Task: estimate the r2SCAN+U result for UNp₂O₆ (No. 71).
Answer: nearest-neighbour Np–O distance 2.35 Å and nearest-neighbour U–O distance 2.36 Å

Task: estimate the DFT-r2SCAN result for YGaSi (No. 74).
Answer: ε2^inter(3 eV) 14 and ε2^inter(5 eV) 9.4

Task: estimate the DFT-r2SCAN result for Rb₂Ta(IO₃)₆ (No. 148).
Answer: bare plasma frequency ωpl 1.17 eV, root-mean-square Fermi velocity 1.90 ×10⁵ m/s, resistivity–mean free path product (ρλ) 71.3 ×10⁻¹⁶ Ω m², smallest intraband plasma frequency 0.78 eV, largest principal value of ωp 1.32 eV and product of bulk resistivity and mean free path (ρ0λ) along the optimal axis 56.5 ×10⁻¹⁶ Ω m²

Q: What does r2SCAN+rVV10 give for CsHg2PuCl8 (P-1)?
A: The mean atomic volume is 30.5 Å³/atom.

Task: estimate the r2SCAN+rVV10 result for Cs₂RbNbTe₄ (No. 121).
Answer: ab-plane hole mass 1.1 m_0 and hole effective mass along the c axis 1.3 m_0

Task: estimate the DFT-r2SCAN result for BaCuP₂ (No. 63).
Answer: nearest-neighbour Cu–P distance 2.36 Å, P–P nearest-neighbor distance 2.40 Å and nearest-neighbour Ba–P distance 3.19 Å

Q: What does r2SCAN+rVV10 give for Ba₅Ga₄Se₁₀ (No. 42)?
A: The electron DOS mass mde is 1.1 m_0, the NC (300 K) is 2.9e+19 cm^-3, the gap to the next-higher conduction band is 0.27 eV, the hole eff. mass is 1.9 m_0, the density of states effective mass of holes is 3.0 m_0 and the 300 K effective density of valence-band states NV is 1.3e+20 cm^-3.

Task: estimate the DFT-r2SCAN result for Sr₂BiPdO₆ (No. 14).
Answer: position of the reflectivity dip 670 nm and reflectance R(λ_dip) 24 %

Task: estimate the DFT-r2SCAN result for Sr₂Ga₂S₅ (No. 61).
Answer: enthalpy of formation -1.61 eV atom⁻¹

Task: estimate the DFT-r2SCAN result for Ir₅B₄ (No. 194).
Answer: ε2^inter(0.5 eV) 59, ε2^inter(0.75 eV) 65, ε2^inter(1 eV) 33, ε2^inter(1.25 eV) 25, ε2^inter(1.5 eV) 24 and ε2^inter(2 eV) 15

Q: What does DFT-r2SCAN give for Nb3Ir (Pm-3n)?
A: The g(EF) is 0.54 per eV per atom.

Task: estimate the DFT-r2SCAN result for Mg₄IrPtSi₂ (No. 187).
Answer: nearest-neighbour Ir–Si distance 2.44 Å, nearest-neighbour Pt–Si distance 2.44 Å, Mg–Mg nearest-neighbor distance 2.78 Å and nearest-neighbour Mg–Pt distance 2.84 Å